First-principles data

When a near-interface C vacancy, SiO2 on the polar faces of 4H SiC, model no. 3 (0.7 Å into the 4H-SiC from interface 2, the C face, (000-1), of 4H-SiC against SiO2, at a site bonded to 4 Si) is calculated with HISS (remark: one site in one model; the defect moves or rebonds away from this site; includes a wider rearrangement of the stack; not converged with the cell's size; the same calculation in HSE06 missed its lab check), the thermodynamic charge-state transition energy (+2/0) measured from the valence band top of 4H-SiC is 1.35 eV.